First-principles data

According to vdW-DF2, NiGaF6 (R-3) has a DOS near E_F (about ±0.4 eV) of 0.321 states/eV per atom, an electron spin polarization in an energy window around E_F of 97.67 % and a max. atomic spin moment m_s of 0.823 μB.
According to r²SCAN+SOC, a substitutional Hf impurity at the vanadium site in VW2B2 (P4/mbm) (on 1 of 6 sublattice sites) has a DOS near E_F (about ±0.4 eV) of 0.413 states/eV per atom.
At the AM05 level, a substitutional Sn impurity at the Zn site in Ag3Zn2Al6 (R-3m) (on 1 of 8 sublattice sites) shows a DOS near E_F (about ±0.4 eV) of 0.334 states/eV per atom.
According to HSEsol, Au3In (Pm-3m) (remark: doubtful) has a DOS near E_F (about ±0.4 eV) of 0.292 states/eV per atom.
According to DFT (PBEsol), a substitutional Cr impurity at the Mo site in NbMoAlC (P6_3mc) (on 1 of 8 sublattice sites) has a DOS near E_F (about ±0.4 eV) of 0.475 states/eV per atom.
At the v2-sregTM level, CaY2SnN (P4/mmm) shows a DOS near E_F (about ±0.4 eV) of 0.415 states/eV per atom.
At the DFT (r2SCAN) level, a neutral Ir monovacancy (site 1 of 2) in Ti4MoIr3 (I4/mmm) (32 atoms/cell) shows a DOS near E_F (about ±0.4 eV) of 0.523 states/eV per atom.
According to AM05, a substitutional W impurity at the Ta site (next to 2 Nb, 8 Ta and 4 V) in Ta3NbV (C2/m) (doped with 8.33% tungsten) (remark: doubtful: the k-mesh, or the interpolation on it, may be too coarse) has a DOS near E_F (about ±0.4 eV) of 1.345 states/eV per atom.
According to DFT (LDA), Mg2ScGe (P4/mmm) has a DOS near E_F (about ±0.4 eV) of 0.363 states/eV per atom.
At the SG4 level, a neutral Ti monovacancy (site 3 of 3) in HfTi6SiC4 (P-6m2) (48 atoms/cell) shows a DOS near E_F (about ±0.4 eV) of 0.466 states/eV per atom.
At the HSE12s level, F substituting for N (site 2 of 2) in Al8C3N4 (R-3m) (1 in 12) shows a DOS near E_F (about ±0.4 eV) of 0.059 states/eV per atom.
At the DFT (r2SCAN) level, a substitutional Co impurity at the Ir site (4-fold site) in Y2Ir3PdGa4 (C222) (on 1 of 9 sublattice sites) shows a DOS near E_F (about ±0.4 eV) of 0.527 states/eV per atom.